Formula	System	Functional	Remark	q_Bader(ads) [e]	Adsorption-induced work function shift Δφ [eV]	ω_max of the adsorbate (harmonic) [cm^-1]
Ir(acac)(CO)2 adsorbate on iridium (211) with an B precoverage of 2.2 per nm²	1.82 nm² cell, acac: acetylacetonate	rev-vdW-DF2	-	-0.32	-0.37	3117
H2O adsorbed on (CH3)3CN-precovered Mo(321) with 3.0 (CH3)3CN per nm²	supercell area of 1.67 nm²	rev-vdW-DF2	the layer rearranges into a lower form than its reference; the search may have missed a lower arrangement of the layer	-0.05	-0.04	3559